Simulation summary

## PdIr$_2$Ge [Cm]
PET-MAD, harmonic, on a structure that the potential relaxed and DFT didn't results
lowest optical phonon at Γ (negative if imaginary) by a learned potential: 10 cm⁻¹
highest phonon at Γ without the LO shift by a learned potential: 284 cm⁻¹
lowest phonon among the waves that double the cell (negative if imaginary) by a learned potential: 4 cm⁻¹
most imaginary phonon (negative, or 0 if there is none) by a learned potential: 0 cm⁻¹
top of the phonon spectrum by a learned potential: 284 cm⁻¹
mean phonon frequency by a learned potential: 137 cm⁻¹

## MgGa2C2 [P-3m1]
r2SCAN results
density: 5.25 g/cm³
energy above competing phases: 375 meV/atom
cohesive energy: 4.24 eV/atom

## Sn$_2$Ga$_2$O$_3$ [P6$_3$/mmc]
r2SCAN+rVV10 results
formation energy: -1.25 eV/atom

## BeCd$_2$HgTe$_4$ [P3]
r2SCAN+rVV10 results
net magnetic moment: 0.00 μB/atom